[r2SCAN meta-GGA] Au2La2As3 (C2/m, #12): bulk modulus K = 76 GPa
[r2SCAN meta-GGA] AuCuPd4 (P4/mmm, #123): bulk modulus K = 176 GPa
[r²SCAN+U+rVV10] CsFeI4 (P21/c): bulk modulus K = 11 GPa
[r2SCAN meta-GGA] Ga2Pd4Y3 (C2/m, #12): bulk modulus K = 99 GPa